formula	space group	system	method	result
ZrMo₂Se₅Te	P3m1	-	r2SCAN	density of states within about 0.2 eV of the Fermi energy 0.350 states/eV per atom
NbSnS2Se2	P-3m1	-	r2SCAN+D3(BJ)	E_form -0.76 eV/atom
Ag₅Co₆Nb	Cmmm	-	PBEsol	longitudinal wave velocity of the polycrystalline aggregate 5.013 km/s; polycrystalline shear wave velocity 2.564 km/s; Debye temperature derived from elastic moduli 358.9 K
Co₅Rh₄	I4/mmm	-	PET-OMat-S (machine-learned potential)	elastic modulus C44 146.5 GPa; ν (Hill average) 0.114; longitudinal wave velocity of the polycrystalline aggregate 4.769 km/s; polycrystalline shear wave velocity 3.147 km/s; Debye temperature derived from elastic moduli 443.6 K
Al₆Ba₅	P6̄m2	-	HSE06	calculated Eg 0.00 eV
AlAu₃Sr₂Ge₄	P4̄m2	uniaxially strained by +1.6% along [001], zero transverse strain	WC	density of states within about 0.2 eV of the Fermi energy 0.315 states/eV per atom
FeHf2Si2	P4/mbm	-	PET-OMat-S (machine-learned potential)	volume per atom 15.7 Å3/atom
Ga₂TeSe	P6₃mc	biaxial ε∥ = +0.8%, (0001) plane	r2SCAN+D3(BJ)	volume per atom 27.8 Å3/atom